DFT results

CoPTa$_4$ (space group I422) by r²SCAN → ΔE$_f$ -0.59 eV per atom
AgB$_2$KPt$_6$ (space group P6/mmm) by r²SCAN → ΔE$_f$ -0.30 eV per atom
AmO$_9$Ta$_3$ (space group P2$_1$/m) by r²SCAN → ΔE$_f$ -3.19 eV per atom
Cs$_2$Cu$_5$Se$_4$ (space group Cmcm) by r²SCAN → ΔE$_f$ -0.59 eV per atom
Na2Tl3Br5 (space group C2/m) by r2SCAN+rVV10 → ΔE$_f$ -1.26 eV per atom
Br$_4$EuFr$_2$ (space group I4/mmm) by r2SCAN+rVV10 → ΔE$_f$ -2.12 eV per atom
La4GaNTe (space group Cmcm) by r2SCAN+rVV10 → ΔE$_f$ -1.12 eV per atom
Rh2ZnGe (space group Fm-3m) by r²SCAN → ΔE$_f$ -0.52 eV per atom
LaNi9Si4 (space group I4/mcm) by r²SCAN → ΔE$_f$ -0.58 eV per atom
MgAg6Zn (space group P4/mmm) by r²SCAN → ΔE$_f$ -0.07 eV per atom
Ba$_2$PtZn$_6$ (space group P$\bar{3}$m1) by r²SCAN → ΔE$_f$ -0.29 eV per atom
H$_8$Te$_2$Tl (space group C2/m) by r2SCAN+rVV10 → ΔE$_f$ 0.04 eV per atom
K2Cu2(SO4)3 (space group P212121) by r²SCAN → ΔE$_f$ -1.55 eV per atom
AgIn(SeO3)2 (space group Pnma) by r²SCAN → ΔE$_f$ -1.02 eV per atom
AgAl$_6$Zn$_5$ (space group Cmmm) by r²SCAN → ΔE$_f$ 0.05 eV per atom
MnGeF4 (space group C2/c) by r2SCAN+U → ΔE$_f$ -2.46 eV per atom
MgRh$_6$Sc$_5$ (space group Immm) by r²SCAN → ΔE$_f$ -1.01 eV per atom
BiGd$_2$I$_2$ (space group P$\bar{3}$m1) by r2SCAN+rVV10 → ΔE$_f$ -1.34 eV per atom
C$_{13}$H$_9$BF$_2$N$_2$O (space group Cc) by r2SCAN+rVV10 → ΔE$_f$ -0.34 eV per atom
CdF$_5$Hg (space group C2/c) by r²SCAN → ΔE$_f$ -1.71 eV per atom
AlMg$_5$Sn$_4$ (space group P4/mmm) by r²SCAN → ΔE$_f$ -0.05 eV per atom
BiLa$_6$Zn$_5$ (space group Cmmm) by r²SCAN → ΔE$_f$ -0.44 eV per atom
C15H6BrNO3 (space group P-1) by r2SCAN+rVV10 → ΔE$_f$ -0.11 eV per atom
GePRu$_2$Sr (space group I4mm) by r²SCAN → ΔE$_f$ -0.81 eV per atom
Al$_{11}$Mg$_{17}$Sn (space group Cm) by r²SCAN → ΔE$_f$ -0.01 eV per atom
BiLa$_3$Ni (space group Pnma) by r2SCAN+rVV10 → ΔE$_f$ -0.68 eV per atom
Al$_4$Ir$_5$Mg (space group P4/mmm) by r²SCAN → ΔE$_f$ -0.96 eV per atom
MgIrCuSn (space group F-43m) by r²SCAN → ΔE$_f$ -0.20 eV per atom
C$_{16}$H$_{20}$ClNO$_2$ (space group P$\bar{1}$) by r2SCAN+rVV10 → ΔE$_f$ -0.19 eV per atom
SbSnZr$_6$ (space group Amm2) by r²SCAN → ΔE$_f$ -0.44 eV per atom
BaCaSn (space group Pnma) by r²SCAN → ΔE$_f$ -0.83 eV per atom
Mn$_2$S$_4$Ti (space group Imma) by r²SCAN → ΔE$_f$ -1.25 eV per atom